Simulation summary

r2SCAN+rVV10 predicts that a single Ga adatom on monolayer WSe2 has a nearest-neighbor Se distance at the lowest-energy site of 2.74 Å, a zad − z_top(clean) at the lowest-energy site of 2.15 Å, a q_Bader at the most stable adsorption site of 0.41 e and an abs(ms) of the adatom from Hirshfeld partitioning, lowest-energy adsorption site of 0.30 μB.